{"formula": "amorphous InGaZnO4 of low density (4.75 g/cm³)", "case": "Zn atom (neighbours O at 1.85, 1.95 and 2.01 Å; nearest metal In at 2.99 Å; 2.25 Å from the defect) at an O vacancy holding one H (charge 0; as H on metal; the missing O was bonded to 1 In, 1 Ga and 1 Zn; nearest metals In at 1.7 Å, Zn at 2.2 Å, Zn at 3.2 Å, In at 3.4 Å and Ga at 3.4 Å)", "xc": "DFT (r2SCAN)", "remark": "not checked against measurements; a learned potential made the glass; the isotropic part lacks core polarization; this form is never the stable one in HSE06", "⁶⁷Zn isotropic hyperfine parameter A_iso [MHz]": 9.9, "principal value of A(⁶⁷Zn) with the smallest magnitude [MHz]": 8.0, "⁶⁷Zn hyperfine coupling A_yy (intermediate-magnitude principal value) [MHz]": 9.1, "largest-magnitude ⁶⁷Zn A-tensor principal component [MHz]": 12.4}
{"formula": "a-InZnO (In:Zn = 1:1)", "case": "O atom (bonded to 1 In and 3 Zn; 3.60 Å from the defect) at interstitial H (charge -1; as H on metal; nearest metals Zn at 1.6 Å, In at 2.1 Å, In at 2.3 Å, Zn at 2.6 Å and Zn at 3.1 Å)", "xc": "DFT (r2SCAN)", "remark": "not checked against measurements; a learned potential made the glass; usually not the lowest form at this charge; includes a lasting rearrangement of the glass; without the cell's charged background, about 0.2 eV higher per unit of positive charge; with the core hole its sign may differ", "initial-state chemical shift of the O 1s binding energy from its mean in the defect-free film [eV]": 0.06, "initial-state O 1s core-level binding energy shift relative to the same atom in the defect-free structure [eV]": 0.04}
{"formula": "amorphous multicomponent oxide with In, Ga and Zn cations in a mole ratio of 1:3:2", "case": "O atom (bonded to 1 In and 2 Ga; 3.98 Å from the defect) at an O vacancy holding one H (charge +1; as H on metal; the missing O was bonded to 1 Ga and 3 Zn; nearest metals Ga at 1.7 Å, Zn at 2.1 Å, Zn at 2.1 Å, Zn at 2.3 Å and Ga at 3.0 Å)", "xc": "LAK on r²SCAN geometries", "remark": "such values missed their lab check; a learned potential made the glass", "NQCC C_Q for ¹⁷O [MHz]": 4.54}
{"formula": "amorphous HfO2 surface at a coverage of 6.7 OH per nm²", "case": "surface O atom (bonded to H and 2 Hf; donating an H bond to O; 2.6 Å below the surface's top heavy atom)", "xc": "r²SCAN+rVV10", "remark": "one small patch, and a learned potential made the glass", "oxygen–hydrogen bond length [Å]": 1.02, "smallest bonded O–Hf distance [Å]": 2.05, "O-Hf bond length (max) [Å]": 2.12, "H···O distance of the donated hydrogen bond [Å]": 1.46}
{"formula": "methylated amorphous SiO2 (a model of SiOCH), with 2.8 Si-CH3 and 1.4 OH per nm²", "case": "reaction [C4H9O3P]H* + RuO4 → [C4H9O3P]ORuO2(OH)* at a full inhibitor layer of butylphosphonic acid (bound by BuPO3H2 + OH* → PC4H10O3* + H2O; 0.7 per nm²), 1.45 nm² cell", "xc": "r²SCAN+rVV10", "remark": "one patch of a glass that a learned potential made; the slab may have a lower form", "reacting H-O distance at the transition state [Å]": 1.19, "reacting C-O distance at the transition state [Å]": 2.51, "reacting C-H distance at the transition state [Å]": 1.39}
{"formula": "Ge (Fd-3m) with C on 0.781% of the Ge sites (3.4×10²⁰ cm⁻³)", "case": "periodic array of neutral dopants, at the undoped r2SCAN lattice, no spin-orbit coupling, conduction band edge taken at L", "xc": "DFT (r2SCAN)", "remark": "not checked against measurements", "ratio of doped to pristine conduction band velocity where E_F would lie with one electron per dopant, corrected for the array's zone folding": 0.91, "conduction-band unfolding weight at the nominal Fermi energy for one electron per impurity [%]": 50, "fraction of conduction-band weight on carbon at the level one electron per dopant would fill to [%]": 5.2, "projected weight of the undoped conduction band on the atom to be replaced, at the level one electron per dopant would reach [%]": 0.8}
{"formula": "a proton bound to O at the 180° domain wall on (100) in polar orthorhombic (Pca21) Hf0.5Zr0.5O2", "case": "with the tetragonal pattern reversed and the polar layers in register, cations ordered in planes that alternate along c, charge +1, defect at (0.25, 0.75, 0.25) of the non-polar parent's cell, 3-fold O site, one defect per 51 Å² of wall, wall moving with oxygen crossing the cation plane", "xc": "r²SCAN+rVV10", "remark": "not checked against measurements", "domain-wall motion barrier without the defect, for the same wall area [eV]": 0.112}
{"formula": "elementary step cyclo[CH(SiI3)CHCHCHCH]* → cyclo[CH(SiI2)CHCHCHCH]* + I* on the Co/Si-terminated CoSi(100) surface", "xc": "r²SCAN+rVV10//rev-vdW-DF2", "remark": "not checked against measurements; a bond is so stretched that an adsorbate may be little more than its pieces; the slab's lower magnetic state isn't used", "reaction energy at infinite separation of the adsorbed species [eV]": -2.22}
{"formula": "ordered Hf0.5Zr0.5O2", "sg": "Pc, #7", "case": "Vac_O–Vac_O complex, polar orthorhombic phase, Hf and Zr in alternate (001) planes, charge -1, spin 1/2, on the O site with 2 Hf and 2 Zr at a mean 2.19 Å and the O site with 2 Hf and 2 Zr at a mean 2.19 Å, about C1 symmetry, nucleus: O with 2 Zr at 2.02 to 2.19 Å and 1 Hf at 2.09 Å, 3.6 Å from the atom with the most spin", "xc": "hybrid DFT (HSE06)", "remark": "this charge is never the stable one", "local p-channel spin population (PAW-sphere projection) [electrons]": 0.007}
{"formula": "Sn–O bond cleavage in Sn(OH)3-OSn(OH)3 (a cluster model of SnO2) by HF in aqueous solution", "case": "4 additional explicit waters, etchant concentration 1 mol/L, via initial coordination of the entering group to the metal", "xc": "ωB97M-V/C-PCM//B3LYP-D4", "remark": "this method missed its lab check; the metal has fewer neighbors than in many solids, so may react far more easily than its film; the metal may hold too few waters; ωB97M-V's barriers on metals are below measured ones; forms with a further bridge, which can be much lower, were left out", "overall free-energy barrier ΔG‡ (25 °C, largest climb from the reactants or any earlier minimum) [kJ mol⁻¹]": 62.8, "log10 k (Eyring, per bond, k in s⁻¹, 25 °C, 1 M etchant)": 1.8}
{"formula": "gas-phase electron-impact dissociative ionization CoI + e⁻ → I⁺ + Co + 2e⁻", "xc": "r²SCAN-D4//ωB97X-D3(BJ)", "remark": "not checked against measurements; includes a large, rough spin-orbit shift", "0 K thermochemical threshold energy [eV]": 13.18}
{"formula": "TiN(001)/m-ZrO2(010)/TiN(001) stack with 5.5 extra O atoms per nm²", "case": "Ti atom (bonded to 1 O at 1.85 Å and 5 N at 2.11 to 2.34 Å; 2.0 Å from the defect's centre; in the electrode's outer plane) at an O vacancy (2.0 Å into the monoclinic ZrO2(010) from the electrode's outer plane) in a stack", "xc": "PBEsol ΔSCF on r²SCAN geometries", "remark": "atoms' shifts narrowly missed their lab check; one small model of the interface; includes a wider rearrangement of the stack; atoms move off their sites; the defect has rebonded away from its first site", "BE(Ti 2p3/2) from the Fermi level after calibration against a single measured line [eV]": 456.38, "Ti 2p core-level shift (CLS) referenced to the mean binding energy within the electrode in the absence of the defect [eV]": 0.89, "Ti 2p initial-state shift with respect to the average binding energy in the electrode interior of the defect-free stack [eV]": 0.76, "contribution of final-state effects to the titanium 2p XPS shift from the mean peak position inside the electrode of the defect-free system [eV]": 0.13}
{"formula": "Cl replacing Si at a (101) twin boundary in NiSi (MnP-type)", "case": "solute coverage of 0.99 nm⁻²", "xc": "DFT (r2SCAN)", "remark": "a lower structure may exist", "closest Cl-Ni approach [Å]": 2.25, "net Bader charge of the Cl solute atom [e]": -0.54, "expansion normal to the boundary relative to the clean boundary [Å]": 0.07}
{"formula": "O substituting for Cl in free-standing monolayer BiOCl", "xc": "r²SCAN+rVV10", "thermodynamically stable charge state with the Fermi level at mid-gap [e]": -1}
{"formula": "a-Si3N4 with 4.3 NH2/nm² and 4.3 NH/nm²", "case": "reaction N-H* + AlHMe2 → N-AlHMe* + CH4 (AlHMe2 = hydridodimethylaluminium), A = 1.16 nm² per cell", "xc": "r²SCAN+rVV10", "remark": "its edge-sharing tetrahedra may be unusually reactive; one patch of a glass that a learned potential made; the slab has a lower form", "Al–N bond length of the newly formed bond in the product [Å]": 1.86}
{"formula": "single adatom of Cu on the Ru(0001) substrate capped with one pseudomorphic Mo layer", "xc": "transition-state theory on r²SCAN+rVV10", "remark": "not checked against measurements; the added element's arrangement is assumed; only a scale, as the barrier is under 3 kT", "rate constant k_hop(100 °C) per path, easiest direction [s⁻¹]": 1.6e+11, "rate constant k_hop(250 °C) per path, easiest direction [s⁻¹]": 3.2e+11, "rate constant k_hop(400 °C) per path, easiest direction [s⁻¹]": 4.7e+11}